{"compound": "ThCu₂Sn₂", "space_group": "P4/nmm", "method": "DFT (PBEsol)", "density of electronic states g(E) within roughly 0.2 eV on either side of the Fermi level [states/eV per atom]": 0.294}
{"compound": "CuSe", "space_group": "P4/nmm", "method": "DFT (LDA)", "density of electronic states g(E) within roughly 0.2 eV on either side of the Fermi level [states/eV per atom]": 0.671, "average vF [10⁵ m/s]": 4.810}
{"compound": "NbP", "space_group": "P6̄m2", "system": "+1.5% biaxial strain in the (0001) plane", "method": "DFT (PBEsol)", "density of electronic states g(E) within roughly 0.2 eV on either side of the Fermi level [states/eV per atom]": 0.291, "average vF [10⁵ m/s]": 3.298, "strain-induced change in total energy [meV atom⁻¹]": 5.953, "mean in-plane stress (negative in compression) [GPa]": 4.040}
{"compound": "In₄N₃Sb", "space_group": "P3m1", "system": "at 2 GPa", "method": "DFT (PBEsol)", "density of electronic states g(E) within roughly 0.2 eV on either side of the Fermi level [states/eV per atom]": 0.245}